Q: What does HSE06 hybrid DFT give for wurtzite AlN co-doped with Ca (12.5% of cation sites) and Zr (12.5% of cation sites) (unstressed single-domain crystal, disorder represented by a single Al36Ca6Zr6N48 quasirandom cell) (remark: not checked against measurements)?
A: The piezoelectric tensor component e33 is 1.99 C/m², the piezoelectric tensor component e31 is -0.66 C/m², the piezoelectric tensor component e15 is -0.28 C/m² and the effective piezoelectric stress coefficient e31,f of a clamped film is -1.64 C/m².

Task: estimate the DFT (PBEsol) result for polar Pca2₁ HfO2 with cation-site fractions of 6.25% In and 6.25% Ta (cell and ions relaxed to zero stress, single Hf28In2Ta2O64 SQS cell, single-domain state, 1 along the long axis, 3 along P measured from the fluorite phase) (remark: not checked against measurements).
Answer: piezoelectric tensor component e33 -1.37 C/m², piezoelectric tensor component e31 -1.80 C/m², piezoelectric tensor component e32 -1.39 C/m², piezoelectric tensor component e15 -0.25 C/m² and piezoelectric tensor component e24 0.67 C/m²

Task: estimate the DFT (PBEsol) result for the polar Pca2₁ phase of Hf0.5Zr0.5O2 with 6.25 cat.% Ti (ε_biax = -2%, (001) film, one Hf15Zr15Ti2O64 SQS, monodomain, axes: 1 long, 3 along P (P = 0 in fluorite)) (remark: not checked against measurements).
Answer: piezoelectric tensor component e33 -0.78 C/m², piezoelectric tensor component e31 -1.06 C/m², piezoelectric tensor component e32 -1.76 C/m², piezoelectric tensor component e15 -0.10 C/m² and piezoelectric tensor component e24 0.93 C/m²

Q: What does r2SCAN meta-GGA give for Ni-doped polar orthorhombic HfO2 (Pca2₁) with Ni on 9.38% of cation sites and charge-compensating vacancies on 4.69% of O sites (cell and ions relaxed to zero stress, single Hf29Ni3O61 SQS cell, single-domain state, 1 along the long axis, 3 along P measured from the fluorite phase) (remark: not checked against measurements)?
A: The piezoelectric tensor component e33 is -0.85 C/m², the piezoelectric tensor component e31 is -0.73 C/m², the piezoelectric tensor component e32 is -0.81 C/m², the piezoelectric tensor component e15 is -0.02 C/m² and the piezoelectric tensor component e24 is 0.84 C/m².

Q: What does r2SCAN meta-GGA give for La-doped polar orthorhombic HfO2 (Pca2₁) with La on 6.25% of cation sites and charge-compensating vacancies on 1.56% of O sites (ε_biax = -2%, (111) film, one Hf30La2O63 SQS, monodomain, axes: 1 long, 3 along P (P = 0 in fluorite)) (remark: not checked against measurements)?
A: The piezoelectric tensor component e33 is -1.40 C/m², the piezoelectric tensor component e31 is -1.41 C/m², the piezoelectric tensor component e32 is -1.55 C/m², the piezoelectric tensor component e15 is -0.23 C/m² and the piezoelectric tensor component e24 is 0.62 C/m².

Task: estimate the HSE06 hybrid DFT result for wurtzite AlN co-doped with Sr (12.5% of cation sites) and Sn (12.5% of cation sites) (unstressed single-domain crystal, disorder represented by a single Al36Sr6Sn6N48 quasirandom cell) (remark: not checked against measurements).
Answer: piezoelectric tensor component e33 1.10 C/m², piezoelectric tensor component e31 -0.51 C/m², piezoelectric tensor component e15 -0.36 C/m² and effective piezoelectric stress coefficient e31,f of a clamped film -0.89 C/m²

Task: estimate the DFT-LDA result for wurtzite AlN with Sc on 27.1% of the cation sites ((0001) film at -1% biaxial strain, one quasi-random Al35Sc13N48 cell, single domain) (remark: not checked against measurements).
Answer: piezoelectric tensor component e33 2.14 C/m², piezoelectric tensor component e31 -0.79 C/m², piezoelectric tensor component e15 -0.36 C/m² and effective piezoelectric stress coefficient e31,f of a clamped film -1.98 C/m²

Task: estimate the HSE06 hybrid DFT result for wurtzite GaN with Sr on 25% of the cation sites and Sn on 25% of the cation sites (stress-free, one quasi-random Ga24Sr12Sn12N48 cell, single domain) (remark: not checked against measurements).
Answer: piezoelectric tensor component e33 1.04 C/m², piezoelectric tensor component e31 -0.39 C/m², piezoelectric tensor component e15 -0.27 C/m² and effective piezoelectric stress coefficient e31,f of a clamped film -0.84 C/m²

Q: What does r2SCAN+rVV10 give for Hf-doped wurtzite Al0.67Sc0.33N with Hf on 12.5% of cation sites and charge-compensating vacancies on 4.17% of cation sites (unstressed single-domain crystal, disorder represented by a single Al24Sc16Hf6N48 quasirandom cell) (remark: not checked against measurements; functionals disagree widely)?
A: The piezoelectric tensor component e33 is 3.42 C/m².

Q: What does r2SCAN meta-GGA give for wurtzite GaN co-doped with Zn (16.7% of cation sites) and Hf (16.7% of cation sites) (single-domain (0001) epitaxial film, -2% biaxial strain, alloy modeled by one Ga32Zn8Hf8N48 SQS) (remark: not checked against measurements)?
A: The piezoelectric tensor component e33 is 0.86 C/m², the piezoelectric tensor component e31 is -0.62 C/m², the piezoelectric tensor component e15 is -0.36 C/m² and the effective piezoelectric stress coefficient e31,f of a clamped film is -0.94 C/m².

Q: What does DFT (PBEsol) give for the polar Pca2₁ phase of ZrO2 with 6.25 cat.% Ti (ε_biax = -3%, (001) film, one Zr30Ti2O64 SQS, monodomain, axes: 1 long, 3 along P (P = 0 in fluorite)) (remark: not checked against measurements; functionals disagree widely)?
A: The piezoelectric tensor component e33 is -0.44 C/m².

Q: What does DFT (PBEsol) give for lutetium-doped wurtzite GaN (16.7% of cation sites) (single-domain (0001) epitaxial film, +3% biaxial strain, alloy modeled by one Ga40Lu8N48 SQS) (remark: not checked against measurements)?
A: The piezoelectric tensor component e33 is 1.91 C/m², the piezoelectric tensor component e31 is -0.32 C/m², the piezoelectric tensor component e15 is -0.13 C/m² and the effective piezoelectric stress coefficient e31,f of a clamped film is -1.12 C/m².